DFT results

When Hg3 Mg5 S8 (space group #156) is calculated with WC, the calculated minimum direct band gap is 0.843 eV.